Calculated properties

zincblende CdO (+1% isotropic strain within the (110) plane) was studied in PBEsol, where its lowest Γ-point phonon frequency excluding acoustic modes (imaginary reported as negative) equals 325.2 cm^-1.